{"compound": "S on N's site with added H near the interface of Si3N4 on the polar faces of GaN", "system": "3.9 Å into the GaN from interface 1, the Ga face, (0001), of GaN against Si3N4", "method": "HSE", "remark": "one site in one model; not checked against measurements", "hydrogen binding energy relative to the interstitial 4.9 Å inside GaN, with the Fermi level at the valence band maximum of GaN (positive if bound) [eV]": -0.74, "hydrogen binding energy (> 0 if bound) relative to the interstitial 4.9 Å within GaN, E_F at mid-gap of GaN [eV]": -0.74, "dissociation energy to interstitial H 4.9 Å inside the GaN, Fermi level at the bottom of the GaN conduction band [eV]": 0.39}